First-principles data

Q: What does DFT-PBEsol give for Be12Co in I4/mmm, No. 139 (under biaxial strain of -1% in the (001) plane)?
A: The lattice parameter a is 7.057 Å, the unit-cell parameter c is 4.077 Å, the mass density is 2.733 g/cc, the ⟨dNN⟩ is 2.105 Å, the distance from beryllium to the closest atom in its first coordination shell is 2.038 Å and the d_max from Be to its first coordination shell is 2.564 Å.
Experimentally, unstrained Be12Co (I4/mmm) has a density of 2.493 g/cm³ (X-ray density). Experimentally, unstrained Be12Co (ThMn12 type, I4/mmm) has a = 7.237, c = 4.249 Å.

Q: What does DFT-PBE give for LaCoIn2 in Cmcm, No. 63?
A: The lattice parameter a is 4.314 Å, the lattice constant b is 17.38 Å and the unit-cell parameter c is 10.01 Å.

Task: estimate the DFT-PBE result for ordered Zr0.5Hf0.5Cu in Pmma, No. 51 (at p = 8 GPa).
Answer: lattice parameter a 4.065 Å, lattice constant b 3.139 Å, unit-cell parameter c 10.28 Å, mass density 10.04 g/cc, ⟨dNN⟩ 2.603 Å and distance from hafnium to the closest atom in its first coordination shell 2.704 Å

Q: What does DFT-PBE give for KLaCr2O6 in P4/mmm, No. 123 (at p = 4 GPa)?
A: The lattice parameter a is 3.853 Å, the unit-cell parameter c is 7.518 Å, the mass density is 5.625 g/cc, the ⟨dNN⟩ is 2.045 Å, the distance from oxygen to the closest atom in its first coordination shell is 1.812 Å and the d_max from O to its first coordination shell is 1.947 Å.